Calculated properties

According to ωB97X-D3(BJ), the transition state of the gas-phase protolysis Pt(MeCp)(CH3)3 + (CH3)3CNH2 → Pt((CH3)3CNH)(MeCp)(CH3)2 + CH4 (singlet path) has a length of the developing hydrogen–carbon bond of 1.36 Å and a H–C Mayer bond order (forming bond) of 0.53. According to ωB97X-D3(BJ), the gas-phase reaction Ru(dmpd)2 + Si(OH)(NH2)3 → Ru(OSi(NH2)3)(dmpd) + Hdmpd (second reactant: a molecular model of a silanol on nitride; surface modeled: silicon nitride; Hdmpd: 2,4-dimethyl-1,3-pentadiene, dmpd: 2,4-dimethylpentadienyl) has a length of the newly formed H–C bond in the second product of 1.10 Å and a H–C Mayer bond order in the second product (new bond) of 0.96. According to ωB97X-D3(BJ), the transition state of the gas-phase protolysis Ru(EtCp)(dmpd) + HCOOH → Ru(HCOO)(dmpd) + EtCpH (singlet path; EtCpH: 1-ethylcyclopentadiene, dmpd: 2,4-dimethylpentadienyl) has a length of the developing hydrogen–carbon bond of 1.14 Å and a H–C Mayer bond order (forming bond) of 0.81.